Calculated properties

Formula	Space group	System	Method	Remark	Result
ZrNiCuAl intermetallic	F-43m	(001)-plane biaxial strain: +1.5%	EAM (force field)	without LO-TO splitting	highest-frequency Γ mode without LO–TO splitting 256 cm-1
Mg4Zn2S4TeSe	Cm	-	optB86b-vdW	-	ΔH_f -1.2 eV per atom